- YB (R-3m): r2SCAN+D4 formation energy from the elements -0.43 eV per atom